Formula & Case & Theory & Remark & Result \\
\hline
surface reaction Al(CH₃)₃(a) → Al(CH₃)₂(a) + CH₃(a) on Al-terminated Al₃Ta(110) with I preadsorbed at 5.7 atoms nm⁻² & lateral cell area: 1.4 nm² & harmonic transition-state theory on optB88-vdW//rev-vdW-DF2 & the same calculation in rev-vdW-DF2 missed its lab check on clean surfaces' barriers; the layer rearranges into a higher form than its reference, and a lower one may exist; it may split as it lands; only an estimate, as no saddle converged & log10 of the forward rate coefficient in s⁻¹ at 200 °C 9.0; log10 of the forward rate coefficient in s⁻¹ at 300 °C 9.7; log10 of the forward rate coefficient in s⁻¹ at 400 °C 10.1 \\
the reaction Ir(CH2CHCH2)3* + H* → Ir(CH2CHCH2)2* + CH3CHCH2* on Ir(100) & - & harmonic transition-state theory on r2SCAN+rVV10//rev-vdW-DF2 & the same calculation in rev-vdW-DF2 missed its lab check on barriers; only an estimate, as no saddle converged & log10 of the forward rate constant in s⁻¹ at 200 °C, per site at unit coverages 8.2; log10 of the forward rate constant in s⁻¹ at 300 °C, per site at unit coverages 9.0; log10 of the forward rate constant in s⁻¹ at 400 °C, per site at unit coverages 9.6; lg(k_rev/s⁻¹) at 300 °C, site-normalised, unit coverages -23.9 \\
reaction Ti(CH3)Cp2* → Ti(CH3)(Cp)* + (Cp)* on Si-terminated TiSi(210) (axes b < c < a) & - & harmonic transition-state theory on optB88-vdW//rev-vdW-DF2 & the same calculation in rev-vdW-DF2 missed its lab check on barriers; the barrier may be too low, as DFT didn't follow the whole path & log10 of the forward rate coefficient in s⁻¹ at 200 °C 10.9; log10 of the forward rate coefficient in s⁻¹ at 300 °C 11.3; log10 of the forward rate coefficient in s⁻¹ at 400 °C 11.6; lg(k_rev/s⁻¹) at 300 °C, site-normalised, unit coverages 3.8 \\
H₂O* → OH* + H* on Al/Ru-terminated RuAl(110) & - & harmonic transition-state theory on r2SCAN+rVV10//rev-vdW-DF2 & the same calculation in rev-vdW-DF2 missed its lab check on barriers; the slab's lower magnetic state isn't used & log10 of the forward rate coefficient in s⁻¹ at 200 °C 7.4; log10 of the forward rate coefficient in s⁻¹ at 300 °C 8.2; log10 of the forward rate coefficient in s⁻¹ at 400 °C 8.8; lg(k_rev/s⁻¹) at 300 °C, site-normalised, unit coverages -0.5; log10 of the reaction probability per incident gas molecule at 300 °C -1.3 \\
Si₂H₆* → SiH₃SiH₂* + H* over Si-terminated tetragonal WSi₂(112) in the presence of 4.8 CH₃ per nm² & lateral cell area: 1.24 nm² & harmonic transition-state theory on r2SCAN+rVV10//rev-vdW-DF2 & the same calculation in rev-vdW-DF2 missed its lab check on clean surfaces' barriers & log10 of the forward rate coefficient in s⁻¹ at 200 °C 3.5; log10 of the forward rate coefficient in s⁻¹ at 300 °C 4.8; log10 of the forward rate coefficient in s⁻¹ at 400 °C 5.7; log₁₀ of the reaction probability per gas-surface collision at 300 °C, without blocking by the layer -8.6 \\
decomposition of SiH₄* to SiH₃* + H* over silicon-terminated tetragonal MoSi₂(112) with preadsorbed chlorine (4.8 atoms/nm²) & lateral cell area: 1.24 nm² & harmonic transition-state theory on RPBE//rev-vdW-DF2 & the saddle has no imaginary mode on a rigid slab; the reactant is unbound in this method, so this means little & log10 of the forward rate coefficient in s⁻¹ at 200 °C 4.0; log10 of the forward rate coefficient in s⁻¹ at 300 °C 5.2; log10 of the forward rate coefficient in s⁻¹ at 400 °C 6.0 \\
the reaction RhCl(CO)2* → Rh(CO)2* + Cl* on Rh(211) precovered with 5.6 Cl per nm² & 1.07 nm² cell & harmonic transition-state theory on r2SCAN+rVV10//rev-vdW-DF2 & the same calculation in rev-vdW-DF2 missed its lab check on clean surfaces' barriers; the layer rearranges into a higher form than its reference, and a lower one may exist; no saddle, and the path may rise further; the slab's lower magnetic state isn't used; may be too fast, as any rise to the separated fragments isn't counted & log10 of the forward rate coefficient in s⁻¹ at 200 °C 9.1; log10 of the forward rate coefficient in s⁻¹ at 300 °C 9.7; log10 of the forward rate coefficient in s⁻¹ at 400 °C 10.1 \\
reaction Si2H6* → 2 SiH3* on Co/Si-terminated CoSi(100) precovered with 13.7 Si per nm² & lateral cell area: 1.17 nm² & harmonic transition-state theory on RPBE//rev-vdW-DF2 & the reactant is unbound in this method, so this means little & log10 of the forward rate coefficient in s⁻¹ at 200 °C -0.7; log10 of the forward rate coefficient in s⁻¹ at 300 °C 1.4; log10 of the forward rate coefficient in s⁻¹ at 400 °C 2.9 \\
reaction Ru(Me-amd)2(CO)2* → Ru(CH3NC(CH3)NCH2)(Me-amd)(CO)2* + H* on Ru(10-15) precovered with 1.8 Me-amd per nm² & 1.69 nm² cell, Me-amd: N,N'-dimethylacetamidinate & harmonic transition-state theory on rev-vdW-DF2 & this method missed its lab check on clean surfaces' barriers; may be too fast, as any rise to the separated fragments isn't counted & log10 of the forward rate coefficient in s⁻¹ at 200 °C 7.5; log10 of the forward rate coefficient in s⁻¹ at 300 °C 8.5; log10 of the forward rate coefficient in s⁻¹ at 400 °C 9.2; log₁₀ of the reaction probability per gas-surface collision at 300 °C, without blocking by the layer 0.0 \\
AlHF₂* dissociation to AlF₂* + H* at the (111) surface of platinum & - & harmonic transition-state theory on r2SCAN+rVV10//rev-vdW-DF2 & the same calculation in rev-vdW-DF2 missed its lab check on barriers; the saddle is mainly another motion than the bond's breaking & log10 of the forward rate coefficient in s⁻¹ at 200 °C 12.5; log10 of the forward rate coefficient in s⁻¹ at 300 °C 12.6; log10 of the forward rate coefficient in s⁻¹ at 400 °C 12.6; lg(k_rev/s⁻¹) at 300 °C, site-normalised, unit coverages -3.1; log10 of the reaction probability per incident gas molecule at 300 °C 0.0 \\
dissociation of adsorbed SiClCH₃ into adsorbed SiCH₃ and Cl on Si/Ti-terminated C54 TiSi₂(131) (a < b < c setting) & - & harmonic transition-state theory on optB88-vdW//rev-vdW-DF2 & the same calculation in rev-vdW-DF2 missed its lab check on barriers & log10 of the forward rate coefficient in s⁻¹ at 200 °C 11.6; log10 of the forward rate coefficient in s⁻¹ at 300 °C 11.7; log10 of the forward rate coefficient in s⁻¹ at 400 °C 11.7; lg(k_rev/s⁻¹) at 300 °C, site-normalised, unit coverages 2.9 \\
reaction TiO(CH3CH(CH3)O)* → Ti(CH3CH(CH3)O)* + O* on N/Ti-terminated TiN(100) & - & harmonic transition-state theory on r2SCAN+rVV10//rev-vdW-DF2 & the same calculation in rev-vdW-DF2 missed its lab check on barriers & log10 of the forward rate coefficient in s⁻¹ at 200 °C -16.8; log10 of the forward rate coefficient in s⁻¹ at 300 °C -11.5; log10 of the forward rate coefficient in s⁻¹ at 400 °C -7.8; lg(k_rev/s⁻¹) at 300 °C, site-normalised, unit coverages 8.4 \\
reaction Hf(N(CH3)2)4(NH2)* → Hf(N(CH3)2)3(NH2)* + N(CH3)2* on Hf/N-terminated HfN(100) & - & harmonic transition-state theory on optB88-vdW//rev-vdW-DF2 & the same calculation in rev-vdW-DF2 missed its lab check on barriers & log10 of the forward rate coefficient in s⁻¹ at 200 °C 6.7; log10 of the forward rate coefficient in s⁻¹ at 300 °C 7.9; log10 of the forward rate coefficient in s⁻¹ at 400 °C 8.7; lg(k_rev/s⁻¹) at 300 °C, site-normalised, unit coverages 1.5 \\
CH₃N(CH₂)CH₂* → CH₃NCH₂* + CH₂* on the Al/Cu-terminated θ-CuAl₂(101) surface & - & harmonic transition-state theory on optB88-vdW//rev-vdW-DF2 & the same calculation in rev-vdW-DF2 missed its lab check on barriers & log10 of the forward rate coefficient in s⁻¹ at 200 °C 2.8; log10 of the forward rate coefficient in s⁻¹ at 300 °C 4.7; log10 of the forward rate coefficient in s⁻¹ at 400 °C 6.1; lg(k_rev/s⁻¹) at 300 °C, site-normalised, unit coverages 0.3 \\
the reaction SiH3Cl* → SiH2Cl* + H* on Si-terminated Mo3Si(110) precovered with 8.9 Si per nm² & 1.35 nm² cell & harmonic transition-state theory on optB88-vdW//rev-vdW-DF2 & the same calculation in rev-vdW-DF2 missed its lab check on clean surfaces' barriers & log10 of the forward rate coefficient in s⁻¹ at 200 °C 6.2; log10 of the forward rate coefficient in s⁻¹ at 300 °C 7.1; log10 of the forward rate coefficient in s⁻¹ at 400 °C 7.7; lg(k_rev/s⁻¹) at 300 °C, site-normalised, unit coverages 2.5; log10 of the reaction probability per incident gas molecule at 300 °C -3.9 \\
reaction Si₂H₆* → SiH₃SiH₂* + H* on Ni-terminated δ-Ni₂Si(100) (axes b < a < c) precovered with 13.4 Si per nm² & lateral cell area: 1.05 nm² & harmonic transition-state theory on optB88-vdW//rev-vdW-DF2 & the same calculation in rev-vdW-DF2 missed its lab check on clean surfaces' barriers; the surface itself rearranges & log10 of the forward rate coefficient in s⁻¹ at 200 °C 5.8; log10 of the forward rate coefficient in s⁻¹ at 300 °C 6.8; log10 of the forward rate coefficient in s⁻¹ at 400 °C 7.6; lg(k_rev/s⁻¹) at 300 °C, site-normalised, unit coverages -3.3; log10 of the reaction probability per incident gas molecule at 300 °C -3.9 \\
reaction Si₂Cl₆* → SiCl₂SiCl₃* + Cl* on Si-terminated CoSi₂(111) precovered with 0.7 iPr-dad per nm² & 1.49 nm² cell, iPr-dad: 1,4-diisopropyl-1,4-diazabutadiene & harmonic transition-state theory on optB88-vdW//rev-vdW-DF2 & the same calculation in rev-vdW-DF2 missed its lab check on clean surfaces' barriers; may be too fast, as any rise to the separated fragments isn't counted & log10 of the forward rate coefficient in s⁻¹ at 200 °C 2.6; log10 of the forward rate coefficient in s⁻¹ at 300 °C 4.2; log10 of the forward rate coefficient in s⁻¹ at 400 °C 5.4; log₁₀ of the reaction probability per gas-surface collision at 300 °C, without blocking by the layer -5.0 \\
elementary step MoOF₄* → MoOF₃* + F* on Zn-covered Mo(110) with 14.3 preadsorbed Zn atoms per nm² & lateral cell area: 1.12 nm² & harmonic transition-state theory on optB88-vdW//rev-vdW-DF2 & the same calculation in rev-vdW-DF2 missed its lab check on clean surfaces' barriers; DFT didn't follow the whole path; may be too fast, as any rise to the separated fragments isn't counted & log10 of the forward rate coefficient in s⁻¹ at 200 °C 5.8; log10 of the forward rate coefficient in s⁻¹ at 300 °C 7.1; log10 of the forward rate coefficient in s⁻¹ at 400 °C 8.0; log10 of the reaction probability per incident gas molecule at 300 °C 0.0 \\
Ta(CH₃O)₄(NH)* → Ta(CH₃OH)(CH₃O)₃N* on the N-terminated ε-TaN(10-11) surface & - & harmonic transition-state theory on RPBE//rev-vdW-DF2 & - & log10 of the forward rate coefficient in s⁻¹ at 200 °C 2.7; log10 of the forward rate coefficient in s⁻¹ at 300 °C 4.7; log10 of the forward rate coefficient in s⁻¹ at 400 °C 6.1; log10 of the reverse rate constant in s⁻¹ at 300 °C 5.3 \\
splitting of chemisorbed SiHI into adsorbed SiH and an iodine adatom on Si-terminated Mo₅Si₃(110) & - & harmonic transition-state theory on rev-vdW-DF2 & this method missed its lab check on barriers & log10 of the forward rate coefficient in s⁻¹ at 200 °C 9.6; log10 of the forward rate coefficient in s⁻¹ at 300 °C 10.1; log10 of the forward rate coefficient in s⁻¹ at 400 °C 10.4; lg(k_rev/s⁻¹) at 300 °C, site-normalised, unit coverages 4.4 \\
the reaction Ni(acac)* → Ni* + acac* on Si-terminated NiSi2(111) & acac: acetylacetonate & harmonic transition-state theory on rev-vdW-DF2 & this method missed its lab check on barriers & log10 of the forward rate coefficient in s⁻¹ at 200 °C 10.5; log10 of the forward rate coefficient in s⁻¹ at 300 °C 11.0; log10 of the forward rate coefficient in s⁻¹ at 400 °C 11.3; lg(k_rev/s⁻¹) at 300 °C, site-normalised, unit coverages 11.2 \\
reaction Sc(acac)3* → Sc(CH3C(O)CHC(CH2)O)(acac)2* + H* on Al/Sc-terminated Al3Sc(111) precovered with 2.5 CH3CH(CH2)CH3 per nm² & 2.03 nm² cell, acac: acetylacetonate & harmonic transition-state theory on r2SCAN+rVV10//rev-vdW-DF2 & the same calculation in rev-vdW-DF2 missed its lab check on clean surfaces' barriers; may be too fast, as any rise to the separated fragments isn't counted & log10 of the forward rate coefficient in s⁻¹ at 200 °C 2.6; log10 of the forward rate coefficient in s⁻¹ at 300 °C 4.4; log10 of the forward rate coefficient in s⁻¹ at 400 °C 5.8; log₁₀ of the reaction probability per gas-surface collision at 300 °C, without blocking by the layer 0.0 \\
the reaction Co(acac)3* → Co(CH3C(O)CHC(CH2)O)(acac)2* + H* on Co(0001) & acac: acetylacetonate & harmonic transition-state theory on r2SCAN+rVV10//rev-vdW-DF2 & the same calculation in rev-vdW-DF2 missed its lab check on barriers; its magnetic state may differ from rev-vdW-DF2's; close to its periodic image, so may depend on the cell's size; the barrier may be far too high, as the path may not begin at the reactant's lowest pose; it probably has a faster way to split & log10 of the forward rate coefficient in s⁻¹ at 200 °C 3.2; log10 of the forward rate coefficient in s⁻¹ at 300 °C 4.8; log10 of the forward rate coefficient in s⁻¹ at 400 °C 6.0; lg(k_rev/s⁻¹) at 300 °C, site-normalised, unit coverages 0.1; log10 of the reaction probability per incident gas molecule at 300 °C 0.0 \\
splitting of chemisorbed CH₃C(CH)OH into adsorbed CH₃C(CH)O and a hydrogen adatom on Al-terminated NiAl(100) & - & harmonic transition-state theory on rev-vdW-DF2 & this method missed its lab check on barriers & log10 of the forward rate coefficient in s⁻¹ at 200 °C 11.7; log10 of the forward rate coefficient in s⁻¹ at 300 °C 11.9; log10 of the forward rate coefficient in s⁻¹ at 400 °C 12.0; lg(k_rev/s⁻¹) at 300 °C, site-normalised, unit coverages -3.2 \\